At the r2SCAN+D4 level, AgAuO in Cmme (at 2.5 GPa) shows a computed band-gap energy of 0.75 eV.
According to PBEsol, ordered Ta0.5Nb0.5C in P-6m2 has a K_0 of 261 GPa.
At the r²SCAN level, TiPtCuAl3 in Amm2 (at 1.5 GPa) shows a lattice constant a of 3.891 Å, a cell length b of 3.696 Å, a lattice constant c of 11.95 Å, a calculated density of 7.485 g/cm3, an average nearest-neighbour interatomic distance of 2.671 Å and a shortest Al nearest-neighbour distance of 2.645 Å.
According to GW (G0W0@PBEsol), Cs2TiCl6 in Fm-3m (at 6 GPa) has a computed minimum direct energy gap of 4.398 eV.
At the r²SCAN level, HfGeSi2O8 in I-4m2 shows a reciprocal of the direction-averaged inverse hole effective mass of 1.971 m_0.
At the PET-OMat-S (machine-learned potential) level, GeSi5 in P3m1 (+1.5% biaxial strain in the (0001) plane) (remark: without LO-TO splitting) shows an ω_max(Γ) of 486 cm⁻¹.
According to PBE, Pb2TiSnO6 in P4/mmm (at 6 GPa) has a cell volume per atom of 12.8 Å3/atom.
At the PBE level, Cd2SnMgSe4 in Pmm2 shows an E_f of -0.63 eV atom⁻¹.
According to PBEsol, Ge3S2Se in P-3m1 has a cell volume per atom of 19.8 Å3/atom.
According to r²SCAN, CaWO4 (calcium tungstate) in I41/amd has an E_f of -2.82 eV atom⁻¹. Measurements on CaWO4 (tetragonal, I41/a) find a formation enthalpy of -1641 kJ/mol.
According to r²SCAN, a sheet of AlVSe4 (-0.75% biaxial strain in its plane) has a work function Φ of 5.56 eV.
At the PET-OMat-S (machine-learned potential) level, Cd2Be3S4Te in R3m shows an E_f of -0.59 eV atom⁻¹.